Simulation summary

With harmonic transition-state theory on optB88-vdW//rev-vdW-DF2, we obtain for the reaction cyclo[C(CH3)(NCH3)N(CH3)Si]* → SiC(CH3)(NCH3)2* on Ru(10-11) (remark: the same calculation in rev-vdW-DF2 missed its lab check on barriers; a pose with a barely broken bond is lower; only an estimate, as no saddle converged; further bonds break past the saddle) a decadic logarithm of the forward rate coefficient in s⁻¹ at 200 °C of -8.5, a decadic logarithm of the forward rate coefficient in s⁻¹ at 300 °C of -4.6 and a decadic logarithm of the forward rate coefficient in s⁻¹ at 400 °C of -1.9. With DD-r2SCAN, we obtain for the F_O–Vac_O complex in alpha-aluminium oxide (space group R-3c) (lowest-energy configuration for each charge state) (remark: the supercell may bias an open shell's anisotropy; not checked against measurements) a rate of change of formation energy with (001) in-plane biaxial tensile strain at charge 0 of 0 meV/%, a strain sensitivity of the defect formation energy under [100] uniaxial tensile stress, signed minimum over orientations (q = 0) of -28 meV/% and a maximum ∂E_form/∂ε over orientations, uniaxial tension along [100] with lateral relaxation, charge state 0 of 51 meV/%. Calculations on an O vacancy near the interface of amorphous SiO2 on amorphous InGaZnO4 (model 2) (5.4 Å into the amorphous SiO2 from interface 1, total charge +1, reaction: Si-H-Si → Si-Si + H on a nearby anion) with HSE (remark: one path at one site in one model; the products have a lower arrangement; not checked against measurements) yield a barrier height for the reverse reaction of 1.78 eV and a total-energy change from initial to final state of 0.38 eV. With r²SCAN, we obtain for the Σ43 (335)[1-10] symmetric tilt grain boundary in bcc Mo (remark: not checked against measurements) an interfacial work of separation of 4.82 J m-2.